Calculated properties

1. M'-LuTaO4 (space group P2/c), -2.4% biaxial strain in the (100) plane: PET-OMat-S (machine-learned potential) E$_{strain}$ 7.102 meV/atom, mean in-plane stress (negative in compression) -3.680 GPa
2. SrSi$_2$ (strontium disilicide) (space group P6$_3$mc), with the lattice vectors of BaSi$_2$: SOGGA DOS near E$_F$ (about ±0.2 eV) 0.166 states/eV per atom
3. Hf2 N3 Ti2 (space group Imm2): PBEsol+DMFT calculated E$_{gap}$ 0.0 eV
4. Hf3Bi2 (space group R-3m): DFT-r2SCAN min. optical phonon freq. at Γ (imag. as negative) 54.81 1/cm
5. Ag1 Cu1 Sn1 Te4 Zn1 (space group I$\bar{4}$): MACE-MPA-0 (machine-learned potential) volume 31 Å³ per atom
6. CaScLi2Ga2 (space group P-3m1): PET-OMat-S (machine-learned potential) volume 21 Å³ per atom
7. Al1 Zn3 (space group R$\bar{3}$m), +3% equibiaxial strain in (0001), other strain components zero: DFT-PBEsol min. optical phonon freq. at Γ (imag. as negative) 84.13 1/cm
8. Ag5InF8 (space group I-4): DFT-r2SCAN second-order elastic constant C$_{33}$ 115.8 GPa, second-order elastic constant C$_{44}$ 2.39 GPa, VRH Poisson's ratio 0.463
9. S3 Se1 W2 (space group Imm2): optB88-vdW (remark: doubtful: it includes the strain energy of another functional's geometry) ΔH$_f$ -0.7 eV atom⁻¹
10. N2 O1 Ti2 (space group I4/mmm): DFT (LDA) min. optical phonon freq. at Γ (imag. as negative) 201.2 1/cm
11. Co2GeS4 (space group I-42m): DFT-HSE06 (remark: doubtful: it relaxed to a cell whose proportions differ from the given one's by over 8%) volume 21 Å³ per atom
12. CsCl-type lithium auride (space group Pm$\bar{3}$m), 1/1 SL: DFT-r2SCAN volume 15 Å³ per atom
13. Cr3 N2 (space group R$\bar{3}$m): DFT (LDA) DOS near E$_F$ (about ±0.2 eV) 0.726 states/eV per atom
14. Co1 Ga3 Ni2 (space group P4/mmm), P = 8 GPa: DFT-PBEsol DOS near E$_F$ (about ±0.2 eV) 0.527 states/eV per atom
15. Ag2 C1 Cs2 Si3 (space group Pmm2): DFT-HSE06 calculated E$_{gap}$ 1.6 eV
16. Ag5 Ba2 Y2 Zn3 (space group P1): DFT-HSE06 calculated E$_{gap}$ 0.0 eV